We ran r2SCAN on Ca4AsNSe (I4mm, #107) and found that its largest squared electromechanical coupling factor for thickness-shear vibration is 1.8 %, its highest transverse thin-film piezoelectric coefficient e31,f is 0.51 C/m² and its max. energy harvesting FoM is 1.9 GPa.
We ran r²SCAN+rVV10 on Hg2CdSe2S (Cmc2_1, #36) and found that its phonon band center is 124 1/cm, its ΘD from the first moment of the phonon DOS is 239 K, its largest gap in the phonon spectrum is 58 1/cm, its ZPVE is 23.1 meV per atom and its constant-volume specific heat (Cv, 298 K) is 0.204 J/(g K).
We ran HSE06 + spin-orbit coupling on conduction-band electrons in ordered In1.5Ga0.5F3 (Fmmm, #69) and found that its thermoelectric power (TEP) at 600 K with doping of 1e+18 per cubic centimetre is -630 uV/K, its thermoelectric power (TEP) at 600 K with doping of 1e+19 per cubic centimetre is -433 uV/K, its thermoelectric power (TEP) at 600 K with doping of 1e+20 per cubic centimetre is -243 uV/K and its thermoelectric power (TEP) at 600 K with doping of 1e+21 per cubic centimetre is -83 uV/K.
When In2SnSe (I-42d, #122) is calculated with r²SCAN + spin-orbit coupling (remark: The undoped crystal's own electrons and holes change the coefficient by 10 μV/K or more up to 10¹⁹ per cm³ at 300 K, up to 10²⁰ at 600 K and up to 10²⁰ at 900 K, and the second set's often at heavier doping and lower temperature too. Those values, of which some even have their sign reversed, hang on the gap, and on giving electrons and holes the same relaxation time. r2SCAN can close a real gap), the ratio of electrical conductivity to relaxation time at 300 K without doping is 0.69 ×10¹⁸ per Ω m s, the ratio of electrical conductivity to relaxation time at 600 K without doping is 1.7 ×10¹⁸ per Ω m s and the ratio of electrical conductivity to relaxation time at 900 K without doping is 3.1 ×10¹⁸ per Ω m s.
We ran r²SCAN + spin-orbit coupling on orthorhombic OsB2 (remark: The undoped crystal's own electrons and holes change the coefficient by 10 μV/K or more up to 10²¹ per cm³ at 300 K, up to 10²¹ at 600 K and up to 10²¹ at 900 K, and the second set's often at heavier doping and lower temperature too. Those values, of which some even have their sign reversed, hang on the overlap, and on giving electrons and holes the same relaxation time. r2SCAN can close a real gap. HSE06 gives these bands no gap) and found that its ratio of electrical conductivity to relaxation time at 300 K without doping is 400 ×10¹⁸ per Ω m s, its ratio of electrical conductivity to relaxation time at 600 K without doping is 400 ×10¹⁸ per Ω m s and its ratio of electrical conductivity to relaxation time at 900 K without doping is 400 ×10¹⁸ per Ω m s.
We ran PBEsol + spin-orbit coupling on Ta3C2 (R-3m, #166) and found that its ħω_p is 5.0 eV, its rms Fermi velocity is 0.68 ×10⁶ m/s, its N_↑(EF) + N_↓(EF) is 0.26 per eV per atom, its electron–phonon coupling constant λ is 0.35, its transport EPC parameter is 0.36 and its energy below which phonons contribute 50% of the transport coupling constant λtr is 21 meV.
When K4MnBr6 (R-3c) (at 300 K) is calculated with r²SCAN+U+rVV10, the force from third-order IFCs as % of that from second-order IFCs at classical thermal displacements is 29, the percentage of the inverse lifetime of heat-carrying phonons due to four-phonon collisions is 12 and the percentage contribution of tunneling to thermal conductivity is 38.
When stannite Cu2CdSiTe4 is calculated with r²SCAN+rVV10, the pressure coefficient of the highest-frequency mode is 7.8 cm-1/GPa, the −d ln ω_max/d ln V is 1.25, the minimum mode Grüneisen parameter for frequencies at or above 50 cm-1 is -0.2 and the K0 is 57 GPa.
When TlSe-type KInS2 (evaluated at temperature T = 300 K) is calculated with r2SCAN, the lattice contribution to the thermal conductivity is 2.6 W/(m K), the isotopically pure κph is 2.6 W/(m K), the phonon thermal conductivity κph in grains of size 100 nm is 2.0 W/(m K), the phonon thermal diffusivity is 1.7 mm²/s, the constant-volume heat capacity is 1.51 MJ/(m³ K) and the heat-capacity-weighted anharmonic linewidth (% of frequency) is 4.0.
We ran r2SCAN on EuCuTeO6 (P-31c, #163) and found that its maximum phonon wavenumber is 702 1/cm, its phonon band center is 366 1/cm, its ΘD from the first moment of the phonon DOS is 701 K, its largest gap in the phonon spectrum is 40 1/cm, its ZPVE is 68.0 meV per atom and its constant-volume specific heat (Cv, 298 K) is 0.386 J/(g K).
When hole-type charge carriers in BaSrMgBi2 (Cmc2_1, #36) is calculated with r²SCAN + spin-orbit coupling (remark: The undoped crystal's own electrons and holes change the coefficient by 10 μV/K or more up to 10¹⁹ per cm³ at 600 K and up to 10¹⁹ at 900 K, and the second set's often at heavier doping and lower temperature too. Those values, of which some even have their sign reversed, hang on the gap, and on giving electrons and holes the same relaxation time. r2SCAN usually makes a gap too narrow. HSE06 gives these bands a gap of 0.32 eV), the thermoelectric power (TEP) at 900 K with doping of 1e+18 per cubic centimetre is -8 uV/K, the thermoelectric power (TEP) at 900 K with doping of 1e+19 per cubic centimetre is 161 uV/K and the thermoelectric power (TEP) at 900 K with doping of 1e+20 per cubic centimetre is 168 uV/K.
We ran HSE06 on SnV4O12 (C2, #5) and found that its ε∞ is 3.56, its optical refractive index is 1.89, its Δn is 0.184, its reflectivity below the band gap is 0.094 and its optical polarizability is 27.5 Å³ per formula unit.